Simulation summary

We ran GGA-PBE on the (100) surface of PtCu5 in C2/m (12.9 Å film) and found that its mean distance to the nearest neighbour is 2.589 Å, its distance between the film's outermost nuclei is 10.67 Å and its shortest distance between two atoms is 2.581 Å.
We ran LDA on a (100)-oriented surface of GaAl$_{2}$N$_{2}$As in No. 119 (8.4 Å thick film) and found that its mean distance to the nearest neighbour is 1.968 Å, its distance between the film's outermost nuclei is 7.906 Å and its shortest distance between two atoms is 1.822 Å.
When a (10-10)-oriented surface of 4H-ZnSe (3.4 Å thick film) is calculated with r²SCAN, the mean distance to the nearest neighbour is 2.367 Å, the distance between the film's outermost nuclei is 2.205 Å and the shortest distance between two atoms is 2.366 Å.
When a (001)-oriented surface of Ba$_{2}$SnO$_{4}$ in No. 139 (20.2 Å thick film) is calculated with GGA-PBE, the mean distance to the nearest neighbour is 2.278 Å, the distance between the film's outermost nuclei is 17.60 Å and the shortest distance between two atoms is 2.067 Å.